Calculated properties

| compound | space group | system | functional | average distance between Cs and its 8 nearest neighbours [Å] | average distance between Rb and its 8 nearest neighbours [Å] |
|---|---|---|---|---|---|
| monoclinic Cu2RbCsS4 | C2/m, No. 12 | 2/2 superlattice | DFT (r2SCAN) | 3.589 | 3.572 |